Relaxed structures from a DFT study of SiH(CH3)3 adsorbed on Ru(0001) precovered with 1.3 hfac per nm²

They can include metastable forms and reference structures, such as a clean host or a free molecule. Learned potentials proposed many of the starting structures, and made any amorphous part.

A slab (C13F12H12O4Ru100Si), relaxed in rev-vdW-DF2 with the first 50 atoms held:
142
Lattice="13.5531 0 0 -6.7765 11.7373 0 0 0 27.5" pbc="T T F"
Ru 0 1.565 6
Ru 2.711 1.565 6
Ru 5.421 1.565 6
Ru 8.132 1.565 6
Ru 10.842 1.565 6
Ru -1.355 3.912 6
Ru 1.355 3.912 6
Ru 4.066 3.912 6
Ru 6.777 3.912 6
Ru 9.487 3.912 6
Ru -2.711 6.26 6
Ru 0 6.26 6
Ru 2.711 6.26 6
Ru 5.421 6.26 6
Ru 8.132 6.26 6
Ru -4.066 8.607 6
Ru -1.355 8.607 6
Ru 1.355 8.607 6
Ru 4.066 8.607 6
Ru 6.776 8.607 6
Ru -5.421 10.955 6
Ru -2.711 10.955 6
Ru 0 10.955 6
Ru 2.711 10.955 6
Ru 5.421 10.955 6
Ru 1.355 0.782 8.138
Ru 4.066 0.782 8.138
Ru 6.777 0.782 8.138
Ru 9.487 0.782 8.138
Ru 12.198 0.782 8.138
Ru 0 3.13 8.138
Ru 2.711 3.13 8.138
Ru 5.421 3.13 8.138
Ru 8.132 3.13 8.138
Ru 10.843 3.13 8.138
Ru -1.355 5.477 8.138
Ru 1.355 5.477 8.138
Ru 4.066 5.477 8.138
Ru 6.777 5.477 8.138
Ru 9.487 5.477 8.138
Ru -2.711 7.825 8.138
Ru 0 7.825 8.138
Ru 2.711 7.825 8.138
Ru 5.421 7.825 8.138
Ru 8.132 7.825 8.138
Ru -4.066 10.172 8.138
Ru -1.355 10.172 8.138
Ru 1.355 10.172 8.138
Ru 4.066 10.172 8.138
Ru 6.777 10.172 8.138
Ru -1.357 8.604 10.247
Ru 1.362 8.62 10.245
Ru 6.782 8.616 10.241
Ru 0.012 1.569 10.286
Ru 2.709 1.564 10.284
Ru 5.422 1.571 10.271
Ru 8.138 1.571 10.289
Ru 10.847 1.562 10.284
Ru -1.353 3.92 10.286
Ru 1.358 3.913 10.283
Ru 4.062 3.906 10.28
Ru 6.775 3.911 10.284
Ru 9.485 3.903 10.274
Ru 5.41 6.239 10.25
Ru -2.7 6.261 10.267
Ru 0.007 6.264 10.28
Ru 2.71 6.266 10.275
Ru 8.129 6.257 10.251
Ru -4.064 8.619 10.291
Ru 4.057 8.629 10.25
Ru 5.427 10.945 10.278
Ru -5.422 10.951 10.304
Ru -2.704 10.955 10.284
Ru 0.012 10.963 10.251
Ru 2.717 10.969 10.286
Ru 1.375 0.799 12.338
Ru 4.075 0.812 12.34
Ru 6.774 0.764 12.319
Ru 9.463 0.777 12.326
Ru 12.233 0.787 12.319
Ru 0.035 3.148 12.325
Ru 2.71 3.124 12.346
Ru 5.385 3.134 12.325
Ru 9.473 5.424 12.339
Ru 1.391 5.469 12.339
Ru 4.041 5.464 12.332
Ru 2.705 7.829 12.317
Ru 5.381 7.806 12.281
Ru 8.079 7.751 12.336
Ru 1.38 10.2 12.312
Ru 8.114 3.121 12.406
Ru 10.854 3.127 12.396
Ru -1.337 5.527 12.364
Ru 6.748 5.526 12.371
Ru 0.045 7.83 12.358
Ru -4.023 10.151 12.37
Ru -1.326 10.195 12.372
Ru 4.074 10.182 12.386
Ru -2.743 7.803 12.45
Ru 6.787 10.17 12.482
H 9.468 6.896 13.359
O -1.676 6.758 14.138
O 7.101 6.87 14.068
H 7.35 2.522 14.208
H 11.595 2.668 14.19
O -3.155 9.231 14.152
C 6.038 7.784 14.284
O 4.536 10.48 14.343
C -0.575 7.555 14.376
C -1.924 9.808 14.389
Si 9.427 4.339 14.521
C -0.719 9.002 14.467
C 6.611 9.15 14.469
C 5.867 10.373 14.523
C 7.92 3.196 14.922
C 10.992 3.302 14.915
H 0.13 9.505 14.936
F 3.884 0.184 15.02
H 7.587 9.17 14.971
F 0.75 5.672 15.066
F 12.733 0.934 15.186
F 4.686 6.013 15.18
H -1.811 3.987 15.337
H 7.14 3.834 15.361
C 0.35 6.934 15.413
C 5.178 7.266 15.429
C -2.004 10.952 15.394
C 6.403 11.42 15.497
F -5.8 11.477 15.542
F 1.461 7.668 15.621
F -0.806 11.562 15.58
H 8.289 2.468 15.664
H 10.703 2.546 15.662
F 4.136 8.068 15.7
C 9.384 5.583 15.938
H 8.454 6.168 15.91
H -3.312 6.267 15.868
F -0.289 6.808 16.605
F 5.915 7.157 16.573
F -2.422 10.501 16.6
F 5.964 11.157 16.751
H 9.437 5.036 16.895

A slab (C13F12H12O4Ru100Si), relaxed in rev-vdW-DF2 with the first 50 atoms held:
142
Lattice="13.5531 0 0 -6.7765 11.7373 0 0 0 27.5" pbc="T T F"
Ru 0 1.565 6
Ru 2.711 1.565 6
Ru 5.421 1.565 6
Ru 8.132 1.565 6
Ru 10.842 1.565 6
Ru -1.355 3.912 6
Ru 1.355 3.912 6
Ru 4.066 3.912 6
Ru 6.777 3.912 6
Ru 9.487 3.912 6
Ru -2.711 6.26 6
Ru 0 6.26 6
Ru 2.711 6.26 6
Ru 5.421 6.26 6
Ru 8.132 6.26 6
Ru -4.066 8.607 6
Ru -1.355 8.607 6
Ru 1.355 8.607 6
Ru 4.066 8.607 6
Ru 6.776 8.607 6
Ru -5.421 10.955 6
Ru -2.711 10.955 6
Ru 0 10.955 6
Ru 2.711 10.955 6
Ru 5.421 10.955 6
Ru 1.355 0.782 8.138
Ru 4.066 0.782 8.138
Ru 6.777 0.782 8.138
Ru 9.487 0.782 8.138
Ru 12.198 0.782 8.138
Ru 0 3.13 8.138
Ru 2.711 3.13 8.138
Ru 5.421 3.13 8.138
Ru 8.132 3.13 8.138
Ru 10.843 3.13 8.138
Ru -1.355 5.477 8.138
Ru 1.355 5.477 8.138
Ru 4.066 5.477 8.138
Ru 6.777 5.477 8.138
Ru 9.487 5.477 8.138
Ru -2.711 7.825 8.138
Ru 0 7.825 8.138
Ru 2.711 7.825 8.138
Ru 5.421 7.825 8.138
Ru 8.132 7.825 8.138
Ru -4.066 10.172 8.138
Ru -1.355 10.172 8.138
Ru 1.355 10.172 8.138
Ru 4.066 10.172 8.138
Ru 6.777 10.172 8.138
Ru 10.857 1.567 10.243
Ru 5.425 1.54 10.282
Ru 0.005 1.566 10.264
Ru 2.714 1.56 10.275
Ru 8.132 1.575 10.261
Ru -1.358 3.915 10.27
Ru 1.345 3.915 10.29
Ru 4.05 3.917 10.281
Ru 6.782 3.916 10.299
Ru 9.485 3.908 10.273
Ru -2.717 6.259 10.279
Ru 0.001 6.261 10.286
Ru 2.708 6.265 10.273
Ru 5.408 6.264 10.263
Ru 8.136 6.255 10.286
Ru -4.06 8.61 10.282
Ru -1.367 8.61 10.286
Ru 1.346 8.598 10.284
Ru 4.057 8.621 10.252
Ru 6.78 8.606 10.268
Ru -5.421 10.949 10.271
Ru -2.717 10.947 10.277
Ru -0.003 10.956 10.278
Ru 2.701 10.953 10.258
Ru 5.427 10.954 10.261
Ru 4.044 0.742 12.338
Ru 1.353 0.775 12.333
Ru 12.239 0.762 12.316
Ru 0.001 3.107 12.334
Ru 2.673 3.07 12.324
Ru 5.364 3.083 12.348
Ru -1.323 5.485 12.331
Ru 6.694 5.509 12.34
Ru -2.721 7.814 12.337
Ru 8.155 7.841 12.332
Ru -0.044 7.851 12.337
Ru -4.076 10.165 12.338
Ru -1.353 10.167 12.333
Ru 1.348 10.155 12.329
Ru 4.076 10.211 12.315
Ru 6.777 10.178 12.332
Ru 9.537 0.741 12.354
Ru 6.805 0.798 12.355
Ru 10.904 3.119 12.41
Ru 4.06 5.425 12.43
Ru 1.352 5.453 12.366
Ru 9.448 5.465 12.361
Ru 2.681 7.893 12.417
Ru 5.427 7.893 12.367
Ru 8.083 3.16 12.45
O 7.667 1.808 14.089
H 5.392 3.159 14.127
O 8.988 4.29 14.094
O 2.65 5.645 14.051
O 5.459 5.712 14.105
C 8.922 1.24 14.316
C 5.338 7.082 14.327
C 10.095 2.109 14.43
C 10.14 3.558 14.355
C 2.718 7 14.358
C 4.005 7.673 14.444
H 4.03 0.362 14.902
H 10.938 1.654 14.954
H 3.979 8.626 14.977
H 2.46 2.99 15.127
F -2.169 5.494 15.066
F 0.43 7.125 15.111
F 7.614 7.241 15.077
F 1.106 10.992 15.137
H 5.769 0.255 15.307
C 8.847 0.174 15.398
C 11.011 4.23 15.413
C 6.327 7.562 15.384
Si 4.905 2.616 15.536
C 1.728 7.33 15.472
C 4.827 0.75 15.566
F 6.272 8.902 15.569
F 3.244 11.25 15.557
F -1.407 3.533 15.66
C 3.2 3.277 15.896
F 1.834 8.604 15.894
H 3.177 4.367 16
H 7.22 3.033 16.348
F 1.954 6.527 16.547
H 4.547 0.446 16.591
F 8.534 0.722 16.605
C 6.213 3.359 16.638
F 10.335 4.336 16.583
H 6.173 4.456 16.592
F 6.066 6.982 16.587
H 2.866 2.825 16.846
H 6.031 3.047 17.68

A slab (C13F12H12O4Ru100Si), relaxed in rev-vdW-DF2 with the first 50 atoms held:
142
Lattice="13.5531 0 0 -6.7765 11.7373 0 0 0 27.5" pbc="T T F"
Ru 0 1.565 6
Ru 2.711 1.565 6
Ru 5.421 1.565 6
Ru 8.132 1.565 6
Ru 10.842 1.565 6
Ru -1.355 3.912 6
Ru 1.355 3.912 6
Ru 4.066 3.912 6
Ru 6.777 3.912 6
Ru 9.487 3.912 6
Ru -2.711 6.26 6
Ru 0 6.26 6
Ru 2.711 6.26 6
Ru 5.421 6.26 6
Ru 8.132 6.26 6
Ru -4.066 8.607 6
Ru -1.355 8.607 6
Ru 1.355 8.607 6
Ru 4.066 8.607 6
Ru 6.776 8.607 6
Ru -5.421 10.955 6
Ru -2.711 10.955 6
Ru 0 10.955 6
Ru 2.711 10.955 6
Ru 5.421 10.955 6
Ru 1.355 0.782 8.138
Ru 4.066 0.782 8.138
Ru 6.777 0.782 8.138
Ru 9.487 0.782 8.138
Ru 12.198 0.782 8.138
Ru 0 3.13 8.138
Ru 2.711 3.13 8.138
Ru 5.421 3.13 8.138
Ru 8.132 3.13 8.138
Ru 10.843 3.13 8.138
Ru -1.355 5.477 8.138
Ru 1.355 5.477 8.138
Ru 4.066 5.477 8.138
Ru 6.777 5.477 8.138
Ru 9.487 5.477 8.138
Ru -2.711 7.825 8.138
Ru 0 7.825 8.138
Ru 2.711 7.825 8.138
Ru 5.421 7.825 8.138
Ru 8.132 7.825 8.138
Ru -4.066 10.172 8.138
Ru -1.355 10.172 8.138
Ru 1.355 10.172 8.138
Ru 4.066 10.172 8.138
Ru 6.777 10.172 8.138
Ru -2.704 6.258 10.242
Ru 8.129 6.255 10.247
Ru -1.362 8.608 10.245
Ru 6.787 8.618 10.248
Ru 0.009 1.566 10.274
Ru 2.708 1.569 10.286
Ru 5.423 1.576 10.275
Ru 8.13 1.57 10.29
Ru 10.848 1.566 10.288
Ru -1.356 3.917 10.272
Ru 1.359 3.908 10.281
Ru 4.065 3.91 10.286
Ru 6.779 3.92 10.284
Ru 9.484 3.915 10.296
Ru 5.416 6.241 10.253
Ru 0.01 6.253 10.269
Ru 2.72 6.265 10.278
Ru -4.068 8.621 10.261
Ru 1.347 8.613 10.27
Ru 4.048 8.623 10.252
Ru 5.438 10.949 10.275
Ru -5.423 10.951 10.285
Ru -2.715 10.963 10.276
Ru -0.003 10.951 10.266
Ru 2.705 10.96 10.292
Ru 6.788 0.732 12.337
Ru 1.381 0.795 12.337
Ru 4.049 0.808 12.332
Ru 9.511 0.803 12.312
Ru 12.246 0.79 12.319
Ru 2.715 3.128 12.345
Ru 5.392 3.143 12.322
Ru 0.036 3.151 12.322
Ru -1.305 5.485 12.338
Ru 1.367 5.453 12.33
Ru 4.052 5.471 12.336
Ru -2.734 7.83 12.324
Ru 5.401 7.809 12.278
Ru 8.143 7.771 12.331
Ru -4.054 10.16 12.333
Ru 8.124 3.128 12.405
Ru 10.867 3.119 12.399
Ru 6.784 5.549 12.373
Ru 9.506 5.465 12.386
Ru -0.04 7.786 12.367
Ru 2.694 7.865 12.351
Ru -1.419 10.156 12.4
Ru 4.123 10.201 12.353
Ru 1.407 10.22 12.459
Ru 6.81 10.173 12.5
H -2.76 6.258 13.398
O 7.172 6.868 14.056
O 1.865 8.861 14.071
O 0.49 11.329 14.102
H 7.282 2.481 14.163
H 11.598 2.634 14.189
C 6.08 7.755 14.274
C 0.629 8.274 14.327
O 4.523 10.429 14.331
C -0.559 9.115 14.439
C -0.646 10.563 14.352
Si 9.391 4.247 14.504
C 6.614 9.131 14.479
C 5.851 10.341 14.53
C 7.883 3.106 14.897
C 10.958 3.227 14.917
H -1.395 8.643 14.96
H 7.582 9.166 14.994
F 4.876 0.745 15.087
F 4.753 5.942 15.125
F 1.634 6.224 15.091
F 12.711 0.905 15.184
H 7.124 3.742 15.376
H -1.867 3.907 15.385
C 0.731 7.192 15.402
C 5.229 7.198 15.409
C -1.531 11.21 15.415
C 6.364 11.39 15.514
H 8.246 2.335 15.596
H 10.657 2.442 15.628
F -0.464 6.574 15.609
F -2.667 10.506 15.633
F -5.84 11.441 15.599
F 4.176 7.975 15.702
H 8.475 6.158 15.845
C 9.355 5.507 15.913
H -3.289 6.126 15.893
F 5.969 7.063 16.548
F 1.117 7.721 16.585
F -0.871 11.297 16.595
F 5.887 11.136 16.755
H 9.326 4.957 16.87

A slab (C13F12H12O4Ru100Si), relaxed in rev-vdW-DF2 with the first 50 atoms held:
142
Lattice="13.5531 0 0 -6.7765 11.7373 0 0 0 27.5" pbc="T T F"
Ru 0 1.565 6
Ru 2.711 1.565 6
Ru 5.421 1.565 6
Ru 8.132 1.565 6
Ru 10.842 1.565 6
Ru -1.355 3.912 6
Ru 1.355 3.912 6
Ru 4.066 3.912 6
Ru 6.777 3.912 6
Ru 9.487 3.912 6
Ru -2.711 6.26 6
Ru 0 6.26 6
Ru 2.711 6.26 6
Ru 5.421 6.26 6
Ru 8.132 6.26 6
Ru -4.066 8.607 6
Ru -1.355 8.607 6
Ru 1.355 8.607 6
Ru 4.066 8.607 6
Ru 6.776 8.607 6
Ru -5.421 10.955 6
Ru -2.711 10.955 6
Ru 0 10.955 6
Ru 2.711 10.955 6
Ru 5.421 10.955 6
Ru 1.355 0.782 8.138
Ru 4.066 0.782 8.138
Ru 6.777 0.782 8.138
Ru 9.487 0.782 8.138
Ru 12.198 0.782 8.138
Ru 0 3.13 8.138
Ru 2.711 3.13 8.138
Ru 5.421 3.13 8.138
Ru 8.132 3.13 8.138
Ru 10.843 3.13 8.138
Ru -1.355 5.477 8.138
Ru 1.355 5.477 8.138
Ru 4.066 5.477 8.138
Ru 6.777 5.477 8.138
Ru 9.487 5.477 8.138
Ru -2.711 7.825 8.138
Ru 0 7.825 8.138
Ru 2.711 7.825 8.138
Ru 5.421 7.825 8.138
Ru 8.132 7.825 8.138
Ru -4.066 10.172 8.138
Ru -1.355 10.172 8.138
Ru 1.355 10.172 8.138
Ru 4.066 10.172 8.138
Ru 6.777 10.172 8.138
Ru -1.366 8.618 10.24
Ru 1.365 8.627 10.245
Ru 4.056 8.629 10.244
Ru 6.786 8.617 10.241
Ru 0.004 1.57 10.28
Ru 2.71 1.564 10.282
Ru 5.415 1.571 10.279
Ru 8.134 1.566 10.295
Ru 10.838 1.566 10.295
Ru -1.356 3.917 10.282
Ru 1.36 3.908 10.281
Ru 4.061 3.908 10.282
Ru 6.778 3.918 10.281
Ru 9.488 3.907 10.277
Ru 0.01 6.238 10.252
Ru 5.413 6.24 10.252
Ru -2.702 6.262 10.25
Ru 2.71 6.266 10.278
Ru 8.123 6.262 10.251
Ru -4.067 8.625 10.291
Ru -2.708 10.949 10.291
Ru -0.01 10.947 10.28
Ru 5.429 10.947 10.281
Ru -5.425 10.95 10.292
Ru 2.711 10.968 10.288
Ru 1.374 0.796 12.338
Ru 4.049 0.796 12.337
Ru 6.742 0.793 12.321
Ru 9.487 0.799 12.327
Ru 12.232 0.792 12.321
Ru 0.039 3.142 12.324
Ru 2.711 3.116 12.348
Ru 5.385 3.145 12.323
Ru 9.489 5.442 12.338
Ru 1.388 5.47 12.336
Ru 4.039 5.469 12.334
Ru 0.032 7.806 12.272
Ru 2.711 7.82 12.313
Ru 5.39 7.811 12.274
Ru -4.067 10.188 12.346
Ru 8.121 3.138 12.4
Ru 10.855 3.136 12.401
Ru -1.333 5.538 12.371
Ru 6.757 5.538 12.371
Ru -2.689 7.776 12.357
Ru 8.115 7.776 12.357
Ru 1.336 10.186 12.365
Ru 4.086 10.186 12.367
Ru -1.371 10.174 12.504
Ru 6.793 10.174 12.503
H 9.488 6.973 13.344
O -1.67 6.858 14.073
O 7.095 6.859 14.073
H 7.386 2.675 14.195
H 11.591 2.671 14.193
C -0.595 7.758 14.28
C 6.021 7.759 14.281
O 0.937 10.44 14.333
O 4.492 10.446 14.334
Si 9.488 4.419 14.536
C -1.145 9.13 14.484
C 6.572 9.131 14.484
C -0.391 10.346 14.53
C 5.82 10.348 14.532
C 7.958 3.333 14.923
C 11.016 3.329 14.921
H -2.108 9.156 15.009
H 7.537 9.156 15.006
F 0.73 5.95 15.135
F 4.695 5.952 15.138
F 6.298 0.913 15.168
F 12.684 0.913 15.178
H -1.756 3.983 15.337
H 7.177 3.988 15.336
C 0.284 7.22 15.4
C 5.142 7.222 15.402
C -0.904 11.399 15.51
C 6.336 11.399 15.513
F 1.359 7.988 15.633
F 4.068 7.991 15.635
F -5.867 11.448 15.595
F -2.253 11.447 15.598
H 8.27 2.59 15.675
H 10.703 2.584 15.671
C 9.491 5.672 15.946
H -3.164 6.303 15.898
H 8.594 6.305 15.898
F -0.418 7.132 16.566
F 5.845 7.134 16.567
F 5.861 11.149 16.755
F -0.423 11.155 16.75
H 9.491 5.125 16.904

A slab (C13F12H12O4Ru100Si), relaxed in rev-vdW-DF2 with the first 50 atoms held:
142
Lattice="13.5531 0 0 -6.7765 11.7373 0 0 0 27.5" pbc="T T F"
Ru 0 1.565 6
Ru 2.711 1.565 6
Ru 5.421 1.565 6
Ru 8.132 1.565 6
Ru 10.842 1.565 6
Ru -1.355 3.912 6
Ru 1.355 3.912 6
Ru 4.066 3.912 6
Ru 6.777 3.912 6
Ru 9.487 3.912 6
Ru -2.711 6.26 6
Ru 0 6.26 6
Ru 2.711 6.26 6
Ru 5.421 6.26 6
Ru 8.132 6.26 6
Ru -4.066 8.607 6
Ru -1.355 8.607 6
Ru 1.355 8.607 6
Ru 4.066 8.607 6
Ru 6.776 8.607 6
Ru -5.421 10.955 6
Ru -2.711 10.955 6
Ru 0 10.955 6
Ru 2.711 10.955 6
Ru 5.421 10.955 6
Ru 1.355 0.782 8.138
Ru 4.066 0.782 8.138
Ru 6.777 0.782 8.138
Ru 9.487 0.782 8.138
Ru 12.198 0.782 8.138
Ru 0 3.13 8.138
Ru 2.711 3.13 8.138
Ru 5.421 3.13 8.138
Ru 8.132 3.13 8.138
Ru 10.843 3.13 8.138
Ru -1.355 5.477 8.138
Ru 1.355 5.477 8.138
Ru 4.066 5.477 8.138
Ru 6.777 5.477 8.138
Ru 9.487 5.477 8.138
Ru -2.711 7.825 8.138
Ru 0 7.825 8.138
Ru 2.711 7.825 8.138
Ru 5.421 7.825 8.138
Ru 8.132 7.825 8.138
Ru -4.066 10.172 8.138
Ru -1.355 10.172 8.138
Ru 1.355 10.172 8.138
Ru 4.066 10.172 8.138
Ru 6.777 10.172 8.138
Ru 10.84 1.545 10.284
Ru 0.002 1.556 10.277
Ru 2.704 1.568 10.266
Ru 5.412 1.563 10.252
Ru 8.131 1.571 10.27
Ru -1.345 3.912 10.279
Ru 1.368 3.916 10.282
Ru 4.068 3.916 10.272
Ru 6.773 3.908 10.267
Ru 9.479 3.917 10.282
Ru -2.695 6.266 10.265
Ru 0.001 6.26 10.273
Ru 2.707 6.258 10.289
Ru 5.424 6.262 10.278
Ru 8.124 6.258 10.279
Ru -4.069 8.607 10.275
Ru -1.348 8.619 10.256
Ru 1.36 8.598 10.285
Ru 4.075 8.611 10.287
Ru 6.768 8.611 10.282
Ru -5.423 10.95 10.273
Ru 5.426 10.947 10.271
Ru -2.716 10.951 10.262
Ru 0.012 10.957 10.265
Ru 2.718 10.958 10.285
Ru 1.349 0.776 12.333
Ru 4.034 0.765 12.32
Ru 12.212 0.768 12.34
Ru 0.014 3.063 12.325
Ru 2.712 3.117 12.334
Ru 10.898 3.087 12.306
Ru 4.038 5.488 12.333
Ru 9.568 5.505 12.33
Ru 2.752 7.848 12.34
Ru 5.43 7.815 12.337
Ru 8.108 7.843 12.332
Ru 1.363 10.149 12.333
Ru -4.065 10.171 12.33
Ru -1.358 10.209 12.319
Ru 4.072 10.177 12.339
Ru 6.782 10.168 12.341
Ru 6.741 0.746 12.387
Ru 9.487 0.805 12.369
Ru 5.362 3.119 12.403
Ru 8.198 3.165 12.44
Ru -1.349 5.397 12.443
Ru 1.351 5.443 12.368
Ru 6.817 5.459 12.351
Ru -2.719 7.888 12.386
Ru 0.022 7.889 12.418
O 8.668 1.857 14.076
O 7.285 4.292 14.079
O 0.051 5.621 14.059
O -2.76 5.653 14.082
C 7.433 1.266 14.336
C 6.145 3.542 14.342
C -2.65 7.019 14.333
C 6.234 2.094 14.444
C -0.031 6.979 14.355
C -1.33 7.63 14.456
H 5.413 1.625 14.993
F 4.909 5.485 15.039
F 8.611 7.166 15.045
H -1.317 8.579 14.996
F 2.262 7.126 15.086
H -3.012 11.531 15.08
H 2.769 1.277 15.22
F 1.794 11.075 15.169
C 7.564 0.208 15.427
C 5.26 4.213 15.392
C -3.657 7.467 15.39
C 0.965 7.336 15.458
F 4.109 3.53 15.601
F -3.603 8.805 15.605
F -0.358 11.224 15.574
C 3.008 0.311 15.697
H -4.682 11.432 15.675
F 0.861 8.625 15.839
F 0.751 6.565 16.55
F 7.834 0.776 16.624
F 5.904 4.306 16.576
F -3.422 6.857 16.573
H 4.891 1.37 17.398
Si 3.623 0.57 17.466
H -1.999 10.11 17.722
H 2.141 2.513 17.95
H -3.675 10.018 18.313
C -2.779 10.656 18.275
C 2.337 1.541 18.427
H 1.385 0.99 18.476
H -2.42 10.798 19.305
H 2.669 1.732 19.458
